Calculated properties

[optB88-vdW//rev-vdW-DF2] atomic F coadsorbed with 9.8 preadsorbed O atoms per nm² on Ru(0001), 1.02 nm² cell (remark: the same calculation in rev-vdW-DF2 missed its lab check on clean surfaces): adsorption energy (negative if bound) = -3.90 eV, change in adsorption energy from the clean surface (positive if weaker) = 0.35 eV
[ωB97X-D3(BJ)] gaseous HfCl2(NEt2), name: dichloro(diethylamido)hafnium: Hirshfeld spin population on the diethylamido ligand = 0.03
[ωB97M-V//PBE0-D3(BJ)] gas-phase reaction LaCl3(thf) → LaCl3 + THF, thf: tetrahydrofuran (remark: not checked against measurements): bond dissociation enthalpy at 298 K = 127.5 kJ/mol, Gibbs energy of reaction at 298 K and 1 bar = 81 kJ/mol, Gibbs energy of reaction at 500 K and 1 bar = 46 kJ/mol, Gibbs energy of reaction at 700 K and 1 bar = 12 kJ/mol
[rev-vdW-DF2] CHNH₂_ads → NH₂_ads + CH_ads on Mo₂N(001) (β phase, Mo/N surface termination) (remark: not checked against measurements): reaction energy (each species adsorbed separately) = -1.22 eV
[r²SCAN+rVV10//rev-vdW-DF2] the reaction CO* → C* + O* on Al/Rh-terminated RhAl(110) (remark: not checked against measurements): reaction energy (each species adsorbed separately) = 1.41 eV
[PBEsol on r²SCAN+rVV10 geometries] isolated Al₂O₃(001) slab of 6 cation layers built from the θ phase (C2/m), indexed on a 11.8 × 2.9 × 5.6 Å cell, 2×1 cell, with 2 × (O replaced by NH) on each face per 34 Å² cell (remark: not checked against measurements): surface energy (mean of both faces, relative to the crystal and free NH3 and H2O at 0 K) = 2.44 J/m², energy relative to the bulk α (corundum, R-3c) phase and free NH3 and H2O at 0 K = 528.0 meV per cation, energy of the crystal that it was cut from relative to the bulk α (corundum, R-3c) phase = 94.7 meV per cation, energy change from the bare film (per O replaced by NH, taking up NH3 and giving off H2O, negative if favorable) = 0.091 eV
[ωB97M-V//ωB97X-D3(BJ)] the gas-phase ligand exchange AlCl3 + Al(N(CH3)2)3 → Al(N(CH3)2)Cl2 + Al(N(CH3)2)2Cl (remark: not checked against measurements): reaction enthalpy at 298 K = -30.4 kJ/mol, Gibbs energy of reaction at 100 °C and 1 bar = -38.0 kJ/mol, Gibbs energy of reaction at 200 °C and 1 bar = -40.0 kJ/mol, Gibbs energy of reaction at 300 °C and 1 bar = -42.0 kJ/mol, Gibbs energy of reaction at 400 °C and 1 bar = -44.0 kJ/mol
[optB88-vdW//rev-vdW-DF2] cleavage of CH₃C* into CH₃* and adsorbed carbon on θ-CuAl₂(001) terminated by Al (remark: the same calculation in rev-vdW-DF2 missed its lab check): activation barrier from the adsorbed reactant = 1.96 eV
[transition-state theory on rev-vdW-DF2//r²SCAN+rVV10] hydroxylated SiO₂(101) in the α-cristobalite phase with 4.9 single (Q³) silanol sites per nm², bis(ethylcyclopentadienyl)ruthenium adsorbed on a full inhibitor layer of (dimethylamino)trimethylsilane (bound by SiMe3(NMe2) + H* → SiC3H9* + C2H7N; 2.5 per nm²), less one molecule per cell,, 1.63 nm² cell, gas at 10 Pa (remark: not checked against measurements; with estimated vibrations): log10 of the equilibrium fractional coverage by the intact molecule, ignoring reactions (250 °C) = -8.1
[a collision-limit estimate on CCSD(T)//PBE0-D3(BJ)] the gas-phase reaction SnMe(OH)3 → Sn(OH)3 + Me (remark: not checked against measurements): log10 of an upper bound on the high-pressure rate constant in s⁻¹ (200 °C) = -13.9, log10 of an upper bound on the high-pressure rate constant in s⁻¹ (300 °C) = -8.3, log10 of an upper bound on the high-pressure rate constant in s⁻¹ (400 °C) = -4.3
[r²SCAN+rVV10] wurtzite Al₀.₆₇Sc₀.₃₃N(0001) film sandwiched between two Al(111) electrodes under short-circuit boundary conditions, 8 cation planes thick, ordered alloy with zigzag chains of the rarer cation, fcc Al strained to fit the film, abrupt single-domain model, with 1/3 F added for each outermost cation at its top interface, polarized toward the top interface, planes counted from the interface that the polarization points away from (remark: not checked against measurements; an electrode reconstructed): density of states at the Fermi level in cation plane 1 = 0.031 per eV per cation, density of states at the Fermi level in cation plane 2 = 0.0031 per eV per cation, density of states at the Fermi level in cation plane 3 = 0.00054 per eV per cation, density of states at the Fermi level in cation plane 4 = 0.00012 per eV per cation, density of states at the Fermi level in cation plane 5 = 0.00013 per eV per cation, density of states at the Fermi level in cation plane 6 = 0.00053 per eV per cation
[DFT (r2SCAN)] wurtzite AlN alloyed with B and Gd at 4.17% and 4.17% of the cation sites, respectively, stress-free, one quasi-random Al44B2Gd2N48 cell (remark: the same calculation in r2SCAN+rVV10 missed its lab check): optical permittivity perpendicular to c = 4.40, optical permittivity along c = 4.55
[HSE06-D3(BJ)//r²SCAN+rVV10] bare Si(001)-2×1 surface, reaction GeH4(g) → GeH3* + H* (dissociative adsorption; GeH3 goes to the C atom and H to the Si atom) at the two atoms of one dimer (bare Si and bare C), 2.36 nm² cell (remark: not checked against measurements): adsorption energy before reaction (negative if bound) = -0.54 eV, reaction energy (from the separated reactants to the product) = -2.25 eV, reaction energy (from the separated reactants to the product, at the best site found) = -2.69 eV
[DFT (r2SCAN)] Ir2P [Fm-3m] (remark: not checked against measurements; the lattice has imaginary phonons at 295 K in one or more functionals): electron-phonon coupling constant λ = 0.247, transport electron-phonon coupling constant λ_tr = 0.214, logarithmic average phonon energy ω_log = 15.2 meV
[RPBE] As DB with three Ga back bonds near the HfO₂/(110) GaAs interface, 1.2 Å into the GaAs from interface 2, the lower (110) face of GaAs against HfO2, total charge 0, reaction: As• + H2 → As-H + H (remark: one path at one site in one model; the released atom ends up bonded, not free; not checked against measurements): forward barrier = 0.65 eV, reverse barrier = 0.56 eV, reaction energy (final less initial state) = 0.10 eV
[RPBE on rescaled rev-vdW-DF2 geometries] outward diffusion of N at the Si-terminated hexagonal MoSi2(10-11) surface, 1.4 N atoms/nm², from its most stable site up to 2.15 Å deep to that on the surface (remark: not checked against measurements): overall barrier (without zero-point energy) = 0.12 eV